{"compound": "polar o-phase (Pca21) HfO₂ (101) film with 8 layers of metal ions and vacuum on both sides", "system": "c as the polar axis, uptake of 3 HF per surface in a 36 Å² cell", "method": "r2SCAN+rVV10", "remark": "not checked against measurements; it may have no barrier to the lower form; sensitive to the arrangement of H; only metastable", "vacuum level difference between the polar faces (positive minus negative) [eV]": -2.07, "ionisation energy minus that of the adsorbate-free film (taken from the bulk valence band edge, mean of both sides) [eV]": 0.80}
{"compound": "polar o-phase (Pca21) Hf₀.₅Zr₀.₅O₂ (001) film with 6 layers of metal ions and vacuum on both sides", "system": "polar c axis, alternating Hf and Zr planes, 2 H₂O adsorbed on each surface per 26 Å² cell, surfaces labeled by the as-cut polarization", "method": "HSE06 on r2SCAN+rVV10 geometries", "remark": "not checked against measurements; the film left that phase as it relaxed, and what it became depends on the search; sensitive to the arrangement of H", "vacuum level difference between the polar faces (positive minus negative) [eV]": 0.00}